## Co₅Ga₄Ge (P4/mmm)
GGA-PBEsol results
bulk modulus: 194 GPa

## Ca2Pd3Sb (P63/mmc)
GGA-PBEsol results
bulk modulus: 98 GPa

## CaY₂O₄ (Fd3̄m)
HSE results
bulk modulus: 120 GPa

## Sc₃HfTiN₄ (C2/m)
MACE-MPA-0 (machine-learned potential) results
bulk modulus: 160 GPa

## Zn2OSe (I-42d)
GGA-PBEsol results
bulk modulus: 96 GPa

## MgZnGe₃O₈ (Cm)
SevenNet-l3i5 (machine-learned potential) results
bulk modulus: 139 GPa

## Sc3SeTeS (C2/c)
PET-OMAD-S (machine-learned potential) results
bulk modulus: 85 GPa

## Pd7Au (Fm-3m)
GGA-PBEsol results
bulk modulus: 199 GPa